compound & symmetry & case & theory & remark & result \\
\hline
transition state for gas-phase abstraction from WF$_6$ by atomic hydrogen to give WF$_5$ and HF & - & doublet path & ωB97X-D3(BJ) & - & imaginary frequency ν‡ (absolute value) 2116 1/cm; W···H separation in the additional bonding contact between the reactants 2.82 Å; Mayer bond order for the additional inter-reactant W-H bond 0.26; Hirshfeld charge of the first reactant fragment -0.10 e; N$_α$ − N$_β$ on the first reactant fragment 0.45 \\
amorphous SiO$_2$ film surface with an areal OH density of 4.1/nm² & - & reaction O-[C3H9Si]* + Ru(acac)2(CO)2 → O-Ru(acac)(CO)2* + [C3H9Si]acac (Ru(acac)2(CO)2 = bis(acetylacetonato)dicarbonylruthenium) at a full inhibitor layer of (dimethylamino)trimethylsilane (bound by SiMe3(NMe2) + H* → SiC3H9* + C2H7N; 2.8 per nm²), 1.45 nm² cell & r²SCAN+rVV10 & not checked against measurements; from a constrained structure, not a true saddle; one patch of a glass that a learned potential made; the slab has a lower form & transition-state level, with the zero of energy at the separated reactants 3.06 eV; activation energy from the adsorbed state 3.87 eV \\
amorphous InGaZnO$_4$ (a-InGaZnO$_4$) & - & O atom (bonded to 2 In, 1 Ga and 1 Zn; 3.68 Å from the defect) at an O vacancy (charge +2; the missing O was bonded to 1 Ga and 3 Zn; nearest metals Zn at 2.1 Å, Zn at 2.1 Å, Ga at 2.1 Å, Zn at 2.3 Å and Ga at 3.1 Å) & LAK on r²SCAN geometries & such values missed their lab check; a learned potential made the glass & ¹⁷O quadrupole coupling C_Q (eQV_zz/h) -3.08 MHz \\
wurtzite GaN with Er on 50% of the cation sites & - & stress-free, one quasi-random Ga24Er24N48 cell, single domain & r2SCAN meta-GGA & the same calculation in r2SCAN+rVV10 missed its lab check & clamped-film piezoelectric coefficient d33,f along c 14.05 pm/V \\
hexagonal La$_2$O$_3$ & P$\bar{3}$m1 & $\mathrm{Sb_{i}}$ center, in the lowest form on its migration path & r2SCAN meta-GGA & not checked against measurements & relaxation volume ΔV$_{rel}$ of the -1 charge state, Fermi energy at the valence band edge 45.0 Å3; defect relaxation volume in charge state -1 at E$_F$ = E$_{CBM}$ 44.7 Å3 \\
amorphous MoO$_3$ with 4.1 OH/nm² (model of the native oxide on Mo) & - & reaction HfCp(NMe2)3 → Hf(C5H5)(NMe2)2* + NMe2* (HfCp(NMe2)3 = (cyclopentadienyl)tris(dimethylamido)hafnium), 1.46 nm² cell & r²SCAN+rVV10 & this method missed its lab check on barriers; a lower path may exist; one patch of a glass that a learned potential made; the path was followed in a higher electronic state & transition-state level, with the zero of energy at the separated reactants -0.70 eV \\
Ge(100)-(2×1), with one H on each dimer atom & - & butanethiol adsorbed, 1.28 nm² cell & rev-vdW-DF2//r²SCAN+rVV10 & not checked against measurements & non-dissociative adsorption energy (negative if bound) -0.36 eV \\
CH$_3$C(NH)NH$_2$* on Al/Co-terminated CoAl(110) & - & - & r²SCAN+rVV10//rev-vdW-DF2 & the same calculation in rev-vdW-DF2 missed its lab check on binding energies; the slab's lower magnetic state isn't used & harmonic Gibbs free energy of adsorption at 10 Pa and 200 °C -0.64 eV; harmonic Gibbs free energy of adsorption at 10 Pa and 300 °C -0.33 eV; harmonic Gibbs free energy of adsorption at 10 Pa and 400 °C -0.03 eV \\